Within vdW-DF2, Hf(NMe2)4 adsorbed on bare Ni(100) (coverage 1.04 per nm², intact) is found to have a shortest adsorbate–surface Hf–Ni distance of 2.74 Å.